Computed values

scalar-relativistic Hartree-Fock predicts that an isolated pair of neutral Be and Rb atoms (lowest electronic state found, head-on collision, by centre-of-mass energy) (remark: not checked against measurements) has a distance of closest approach (at 1 eV) of 2.626 Å, a distance of closest approach (at 3 eV) of 2.030 Å, a distance of closest approach (at 10 eV) of 1.446 Å, a distance of closest approach (at 30 eV) of 1.116 Å, a distance of closest approach (at 100 eV) of 0.792 Å and a distance of closest approach (at 300 eV) of 0.540 Å. transition-state theory on HSE06-D3(BJ)//r²SCAN+rVV10 gives the reaction O-H* + AlMe2Cl → O-AlMeCl* + CH4 (first ligand exchange) on hydroxylated (0001) surface of hexagonal La2O3 with 10.0 OH groups per nm² (lateral cell area of 1.20 nm²) (remark: r2SCAN+rVV10 missed its lab check on barriers; a higher saddle may lie on the way; a lower path may exist) a log10 of the rate constant of crossing the barrier in s⁻¹ (from the adsorbed state, 100 °C) of 0.4, a log10 of the rate constant of crossing the barrier in s⁻¹ (from the adsorbed state, 200 °C) of 2.8, a log10 of the rate constant of crossing the barrier in s⁻¹ (from the adsorbed state, 300 °C) of 4.5 and a log10 of the rate constant of crossing the barrier in s⁻¹ (from the adsorbed state, 400 °C) of 5.6. transition-state theory on HSE06-D3(BJ)//r²SCAN+rVV10 gives MoO2Cl2 adsorbed on a full inhibitor layer of pivalic acid (bound by tBuCOOH + OH* → C5H9O2* + H2O; 3.6 per nm²) on amorphous Al2O3 with 7.2 OH/nm² (lateral cell area 1.11 nm², under 10 Pa of gas) (remark: not checked against measurements; one patch of a glass that a learned potential made; the slab has a lower form; with estimated vibrations) a log10 of the equilibrium fractional coverage by the intact molecule, ignoring reactions (400 °C) of -10.4. transition-state theory on HSE06-D3(BJ)//r²SCAN+rVV10 (no better than guessing on published processes) gives the initial uptake of MoCl5 after the inhibitor bis(dimethylamino)dimethylsilane (100 Pa; a layer with a one-molecule gap in each cell wherever it stays) on non-crystalline WO3 bearing 4.1 surface OH per nm² to mimic the native oxide of W metal in comparison with non-crystalline SiO2 bearing 4.1 surface OH per nm² (p_precursor = 10 Pa) (remark: r2SCAN+rVV10 missed its lab check on sticking probabilities; first steps on ideal surfaces, not a film's selectivity; one patch of a glass that a learned potential made; the slab has a lower form; this approach missed its lab check on selectivity; uptake on oxidised W is rough) a log10 of the uptake rate on oxidised W over that on SiO2 (250 °C) of 5.3.